According to PBEsol, InGa$_2$AlSe$_6$ [R3, #146] has a frequency of the lowest Γ-point optical mode (negative values denote imaginary frequencies) of 54.08 cm^-1.
At the PET-OMat-S (machine-learned potential) level, Ga$_3$ScAl$_2$N$_6$ [P31m, #157] shows a frequency of the lowest Γ-point optical mode (negative values denote imaginary frequencies) of 167.6 cm^-1.